First-principles data

Q: What does HSE06+D3 give for CO2-III in Cmce (+2.25% biaxial strain in the (010) plane, other dimensions held)?
A: The lowest optical-branch frequency at the BZ center (negative for an imaginary mode) is 49.80 cm-1.

Q: What does r²SCAN-L give for K4 O5 W1 in I4, #79?
A: The calculated band gap is 3.40 eV.

Task: estimate the MS-B86bl result for Al2 B3 N3 P2 in I-4m2, #119 (remark: doubtful: it includes the strain energy of another functional's geometry).
Answer: enthalpy of formation -0.31 eV/atom

Task: estimate the GGA-PBEsol result for Ag1 Co4 in I4/m, #87 (ε_biax = +1.5% in the (001) plane).
Answer: calculated band gap 0.00 eV

Q: What does r²SCAN give for hexagonal vanadium diboride (ε_biax = -1.6% in the (0001) plane)?
A: The perpendicular strain ε_⊥ along the (0001) normal is 0.779 %.

Q: What does r²SCAN give for TaFeNi2 in P4/mmm?
A: The magnetic moment is 0.22 μB per atom.

Q: What does r²SCAN give for InB3As4 in Cm?
A: The average DOS within approximately ±0.2 eV of the Fermi level is 0.205 states/eV per atom.

Q: What does DD-RSH-CAM give for Rb2SnPo2 in Ibam?
A: The calculated band gap is 1.44 eV.

Task: estimate the AM05 result for Hf1 Pt2 Y1 in P4/mmm, #123.
Answer: average DOS within approximately ±0.2 eV of the Fermi level 0.751 states/eV per atom and Fermi-surface average of v_F 4.568 10⁵ m/s

Task: estimate the PBEsol+DMFT result for Cr1 Mn3 Mo4 in P4/mmm, #123 (ε_biax = +1% in the (001) plane).
Answer: calculated band gap 0.00 eV

Task: estimate the r²SCAN+D3(BJ) result for Br2 H2 Hf2 Se1 Te1 in Pm, #6.
Answer: orientationally averaged effective hole mass (harmonic average) 0.649 m_0 and median energy of optical excitations 5.287 eV

Task: estimate the SOGGA result for Ag3 Bi1 Se4 in Amm2, #38 (remark: doubtful: it includes the strain energy of another functional's geometry).
Answer: ΔE vs. I-42m order -13.47 meV/atom